Within DFT (PBE), CoIrPdRuSi₈ in Pmm2 (remark: doubtful: it includes the strain energy of another functional's geometry) is found to have an energy of formation of -0.32 eV per atom.
ordered CdSnAs₀.₅P₁.₅ in Fmm2 was studied in r2SCAN meta-GGA, where its volume equals 26.1 Å³ per atom.
Ba₂Hf₃O₉Sr in P3̄m1 was studied in MACE-MPA-0 (machine-learned potential), where its bulk modulus equals 161 GPa.
Within rev-vdW-DF2, K2PbClF6 in Fm-3m is found to have a density of states within about 0.2 eV of the Fermi level of 0.907 states/eV per atom.